According to RPBE, interstitial C at the asymmetric 104° grain boundary (2 -3 5)/(-1 0 -1) in MnP-type NiSi (site ranked 47 of 147 from the most stable by a learned potential, 0.79 solute atoms per nm²) (remark: not checked against measurements; the solute changed the boundary's structure; may depend on the cell's size) has a segregation energy relative to the most stable site in bulk NiSi (negative if bound) of -0.34 eV.